DFT results

Q: What does PBEsol give for iodine substituting for tellurium (2-fold site) in Al5Sb3Te3 (Pm) (1 in 9)?
A: The substitution energy is 0.24 eV.

Task: estimate the BEEF-vdW result for Li substituting for V in AlB2-type VB2 (P6/mmm) (1 in 8) (remark: doubtful: it includes the strain energy of another functional's geometry).
Answer: substitution energy 1.24 eV

Task: estimate the HSE06 result for copper substituting for silicon in tantalum disilicide (P3_212) (1 in 18).
Answer: substitution energy 0.99 eV

Q: What does GAM give for hafnium substituting for scandium (14-fold site) in Sc4PtPd2Zn (R-3m) (1 in 16) (remark: doubtful: it includes the strain energy of another functional's geometry)?
A: The substitution energy is 0.49 eV.